{"compound": "BaCu2ZrSe4", "space_group": "I222", "method": "HSE06 hybrid DFT", "theoretical energy band gap [eV]": 1.80}